crystal & space group & system & method & remark & result \\
\hline
Mg$_3$MnSe$_4$ & P$\bar{4}$2m & - & N12 & - & theoretical energy gap 1.7 eV \\
CdIn$_6$Y$_3$Zn$_2$ & C2/m & -1% uniaxial strain along [010] & SOGGA11 & - & electronic DOS in a window of about ±0.4 eV centered on the Fermi energy 0.395 states/eV per atom; E(ε) − E(0) 0.990 meV/atom; uniaxial stress (+ tensile, − compressive) -0.900 GPa \\
ordered Sn$_{0.25}$Si$_{0.75}$ & R3m & - & DFT-LDA & doubtful: the gap is so narrow that the bands may be crossed or inverted & theoretical energy gap 0.1 eV \\
AlCo$_4$Nb & F$\bar{4}$3m & - & hybrid DFT (HSE06) & - & electronic DOS in a window of about ±0.2 eV centered on the Fermi energy 0.553 states/eV per atom; isotropic shear modulus μ (Hill approximation) 92.12 GPa; VRH-averaged elastic modulus E 245.3 GPa; elastic stiffness c11 351.0 GPa; elastic stiffness c12 188.6 GPa; elastic stiffness c44 100.2 GPa \\